{"compound": "tetragonal ZnAuTi", "space_group": "P4mm", "method": "PBEsol", "density of states within about 0.2 eV of the Fermi energy [states/eV per atom]": 0.896, "spin polarization P close to the Fermi level [%]": -5.10, "highest spin magnetic moment among all atomic sites [μB]": 0.187, "Drude ħω_p (rms average over x, y and z) [eV]": 5.112, "Drude plasma frequency for light polarized in the basal plane [eV]": 5.506, "c-axis unscreened plasma energy [eV]": 4.216}
{"compound": "tetragonal Pt₂YCa", "space_group": "P4/mmm", "system": "under uniaxial strain of -0.75% in the [001] direction", "method": "MS0", "density of states within about 0.2 eV of the Fermi energy [states/eV per atom]": 0.411, "average Fermi velocity [10⁵ m/s]": 7.301, "strain energy per atom [meV atom⁻¹]": 0.212, "uniaxial tensile stress (negative in compression) [GPa]": -0.654}
{"compound": "tetragonal YBa₂O₄", "space_group": "I4/mmm", "method": "r2SCAN+SOC", "density of states within about 0.2 eV of the Fermi energy [states/eV per atom]": 1.269}
{"compound": "cubic SnZr₃", "space_group": "Pm3̄m", "method": "SCAN+rVV10", "density of states within about 0.2 eV of the Fermi energy [states/eV per atom]": 1.101, "average Fermi velocity [10⁵ m/s]": 3.174}
{"compound": "Ba2TiMnSe6", "space_group": "P-3m1", "system": "+0.75% biaxial strain in the (0001) plane", "method": "r2SCAN+SOC", "remark": "not the ground state", "density of states within about 0.2 eV of the Fermi energy [states/eV per atom]": 0.232, "highest spin magnetic moment among all atomic sites [μB]": 3.291, "maximum absolute site-resolved orbital moment m_orb [μB]": 0.029}
{"compound": "rhombohedral WNbTa₂C₃", "space_group": "R3m", "method": "HISS+SOC", "density of states within about 0.2 eV of the Fermi energy [states/eV per atom]": 0.285}
{"compound": "trigonal Si₃GeSn₂", "space_group": "P3m1", "system": "-2.25% biaxial strain parallel to (0001)", "method": "PBEsol+SOC", "density of states within about 0.2 eV of the Fermi energy [states/eV per atom]": 0.059}
{"compound": "monoclinic Pd₂Ni₃Co", "space_group": "P2/m", "method": "vdW-DF", "density of states within about 0.2 eV of the Fermi energy [states/eV per atom]": 1.333, "spin polarization P close to the Fermi level [%]": -77.48, "highest spin magnetic moment among all atomic sites [μB]": 1.828}
{"compound": "Sc2PO", "space_group": "R-3m", "method": "SCAN", "density of states within about 0.2 eV of the Fermi energy [states/eV per atom]": 0.340, "average Fermi velocity [10⁵ m/s]": 5.660}
{"compound": "RhPt5", "space_group": "Cmmm", "system": "-3% biaxial strain in the (010) plane", "method": "rMGGAC", "density of states within about 0.2 eV of the Fermi energy [states/eV per atom]": 1.662}
{"compound": "Tl4GeBi2S", "space_group": "I-42m", "method": "LDA", "density of states within about 0.2 eV of the Fermi energy [states/eV per atom]": 0.224}
{"compound": "cubic WV", "space_group": "Fd3̄m", "system": "-0.75% biaxial strain parallel to (111)", "method": "MS-PBEl", "density of states within about 0.2 eV of the Fermi energy [states/eV per atom]": 0.893, "average Fermi velocity [10⁵ m/s]": 5.129}
{"compound": "monoclinic SnTiS₂Se₂", "space_group": "Pm", "system": "under 6 GPa", "method": "r2SCAN", "density of states within about 0.2 eV of the Fermi energy [states/eV per atom]": 0.189}
{"compound": "ZrPdNiSi2", "space_group": "I-4m2", "method": "PBEsol+SOC", "density of states within about 0.2 eV of the Fermi energy [states/eV per atom]": 0.604}
{"compound": "tetragonal AgAuPtY", "space_group": "I4̄m2", "system": "under uniaxial strain of +0.5% in the [001] direction", "method": "r2SCAN", "density of states within about 0.2 eV of the Fermi energy [states/eV per atom]": 0.465, "average Fermi velocity [10⁵ m/s]": 5.125, "strain energy per atom [meV atom⁻¹]": -0.002, "uniaxial tensile stress (negative in compression) [GPa]": 0.296}
{"compound": "cubic In₄AsP₃", "space_group": "Pm3̄m", "system": "under uniaxial strain of -1% in the [110] direction", "method": "LDA (VWN)", "density of states within about 0.2 eV of the Fermi energy [states/eV per atom]": 0.584}
{"compound": "tetragonal Al₃Co₂Cu", "space_group": "P4/mmm", "system": "in the unit cell of AgCo₂Al₃", "method": "MS-B86bl", "density of states within about 0.2 eV of the Fermi energy [states/eV per atom]": 0.411}
{"compound": "Ag2BC2", "space_group": "I4/mmm", "system": "on the lattice of Mg2BC2", "method": "optB86b-vdW", "density of states within about 0.2 eV of the Fermi energy [states/eV per atom]": 0.556}
{"compound": "PbMoF6", "space_group": "R-3", "method": "PBEsol", "density of states within about 0.2 eV of the Fermi energy [states/eV per atom]": 0.962, "spin polarization P close to the Fermi level [%]": 100, "Voigt–Reuss–Hill shear modulus [GPa]": 6.55, "modulus of elasticity (Hill average) [GPa]": 13.39, "elastic constant C11 [GPa]": 11.89, "elastic constant C12 [GPa]": -4.87}
{"compound": "tetragonal GaZn₂La₃", "space_group": "P4/mmm", "system": "+1.5% biaxial strain parallel to (100)", "method": "BLYP", "density of states within about 0.2 eV of the Fermi energy [states/eV per atom]": 1.173, "strain energy per atom [meV atom⁻¹]": 2.603, "average of the two in-plane principal stresses (tension taken as positive) [GPa]": 0.883}
{"compound": "cubic MoAs₂", "space_group": "Fd3̄m", "method": "r2SCAN", "density of states within about 0.2 eV of the Fermi energy [states/eV per atom]": 0.681}
{"compound": "tetragonal Al₂NbTi", "space_group": "P4/mmm", "method": "r2SCAN+rVV10", "density of states within about 0.2 eV of the Fermi energy [states/eV per atom]": 0.558, "average Fermi velocity [10⁵ m/s]": 5.041, "Drude ħω_p (rms average over x, y and z) [eV]": 5.255, "Drude plasma frequency for light polarized in the basal plane [eV]": 5.089, "c-axis unscreened plasma energy [eV]": 5.572, "ρ × λ (directional average) [10⁻¹⁶ Ω m²]": 10.54}
{"compound": "MgNb2B6", "space_group": "P6/mmm", "method": "LDA", "density of states within about 0.2 eV of the Fermi energy [states/eV per atom]": 0.157}
{"compound": "MnAl", "space_group": "Pm-3m", "experimental value": "MnAl (τ, P4/mmm): ordered moment = 1.94 μB (for Mn)", "method": "r2SCAN", "density of states within about 0.2 eV of the Fermi energy [states/eV per atom]": 0.513, "average Fermi velocity [10⁵ m/s]": 5.590, "spin polarization P close to the Fermi level [%]": -38.59, "highest spin magnetic moment among all atomic sites [μB]": 3.327}